At the r2SCAN meta-GGA level, RuRhPt6 (#12) shows a mean Bader basin volume (Ru) of 13.1 Å³, a mean Bader basin volume (Rh) of 13.5 Å³ and a mean Bader basin volume (Pt) of 15.5 Å³.